Simulation summary

ZrO2 (polar orthorhombic, No. 29) doped with Al on 3.12% of cation sites and H on 1.56% of anion sites, stress-free, one quasi-random Zr31AlO63H cell | DFT-r2SCAN (remark: not checked against measurements) | tr(ε∞)/3: 5.01
Mg-doped tetragonal (P42/nmc) HfO2 with Mg on 6.25% of cation sites and compensating vacancies on 3.12% of O sites, clamped to the polar phase's (001) plane at -2% biaxial strain, in its own lowest orientation, one quasi-random Hf30Mg2O62 cell | DFT-r2SCAN (remark: not checked against measurements; the tetragonal cell is distorted, and is tetragonal only on average) | tr(ε∞)/3: 4.60